## monoclinic TaNi$_{3}$
B3LYP results
spin magnetic moment of Ni: 0.00 Bohr magnetons